| Compound | System | Functional | Remark | Isotropic ¹⁷O hyperfine coupling [MHz] | Principal ¹⁷O hyperfine value (smallest in size) [MHz] | Principal ¹⁷O hyperfine value (middle in size) [MHz] | Principal ¹⁷O hyperfine value (largest in size) [MHz] |
|---|---|---|---|---|---|---|---|
| low-density amorphous InGaZnO4 (5.53 g/cm³) | O atom (neighbours Zn at 1.93 Å (which has 3 O), Zn at 1.98 Å (4 O), Zn at 2.07 Å (5 O), In at 2.41 Å (6 O); 4.96 Å from the defect) at an O vacancy holding one H (charge 0; as H on metal; the missing O was bonded to 3 In and 1 Ga; nearest metals Ga at 1.9 Å, In at 2.6 Å, In at 2.6 Å, In at 3.2 Å and Ga at 3.2 Å) | HSE06 on r2SCAN geometries | not checked against measurements; a learned potential made the glass; this form is never the stable one in HSE06 | -22.4 | -8.4 | -8.7 | -50.1 |